We ran HSE06//r2SCAN+rVV10 on the removal of one surface atom as GeBr2(g) on Ge(100)(2×1)-H (one H atop each dimer atom) with 6.3 Br per nm² substituted for H (lateral cell area of 1.28 nm²) (remark: not checked against measurements; an upper bound) and found that its lowest removal energy found among the sites, with any ligands supplied by the surface is 3.22 eV.
We ran RPBE//r2SCAN+rVV10 on the removal of one surface atom as AuCl3(g) on initially bare Au(100), after adsorbing 8.9 Cl per nm² (1.34 nm² cell) (remark: not checked against measurements; a rebuilt layer, which a real surface needn't reach; an upper bound) and found that its lowest removal energy found among the sites, with any ligands supplied by the surface is 0.24 eV.
When the removal of one surface atom as Rh(g) on S/Rh(111) with 16.1 S atoms nm⁻² adsorbed on the originally clean surface (lateral cell area of 0.75 nm²) is calculated with r2SCAN+rVV10 (remark: not checked against measurements; a rebuilt layer, which a real surface needn't reach; an upper bound; r2SCAN+rVV10's magnetism here may be an artefact), the lowest removal energy found among the sites, with any ligands supplied by the surface is 6.35 eV.
We ran rev-vdW-DF2//r2SCAN+rVV10 on the removal of one surface atom as HfBr4(g) on initially bare monoclinic HfO$_2$ ($\bar{1}$11) surface at a HBr coverage of 10.7 nm⁻² (lateral cell area of 1.31 nm²) (remark: not checked against measurements; a rebuilt layer, which a real surface needn't reach; an upper bound) and found that its lowest removal energy found among the sites, with any ligands supplied by the surface is 3.15 eV.
When the removal of one surface atom as ZrF4(g) on ZrN(100), starting from the clean surface, with 2.4 N per nm² each exchanged for 3 F (lateral cell area of 0.84 nm²) is calculated with rev-vdW-DF2//r2SCAN+rVV10 (remark: not checked against measurements; an upper bound), the lowest removal energy found among the sites, with any ligands supplied by the surface is 4.83 eV.
We ran RPBE//r2SCAN+rVV10 on the removal of one surface atom as AgBr(g) on Br/Ag(111) with 3.5 Br atoms nm⁻² adsorbed on the originally clean surface (lateral cell area of 0.86 nm²) (remark: not checked against measurements; an upper bound) and found that its lowest removal energy found among the sites, with any ligands supplied by the surface is 1.89 eV.
We ran RPBE//r2SCAN+rVV10 on the removal of one surface atom as InO(g) on initially clean InP(110) after adsorption of 16.3 O atoms per nm² (lateral cell area of 1.47 nm²) (remark: not checked against measurements; a rebuilt layer, which a real surface needn't reach; an upper bound) and found that its lowest removal energy found among the sites, with any ligands supplied by the surface is 6.30 eV.
We ran rev-vdW-DF2//r2SCAN+rVV10 on the removal of one surface atom as PdBr2(g) on Br/Pd(111) with 11.4 Br atoms nm⁻² adsorbed on the originally clean surface (lateral cell area of 0.79 nm²) (remark: not checked against measurements; a rebuilt layer, which a real surface needn't reach; an upper bound; its electronic state is in doubt; r2SCAN+rVV10's magnetism here may be an artefact) and found that its lowest removal energy found among the sites, with any ligands supplied by the surface is 2.60 eV.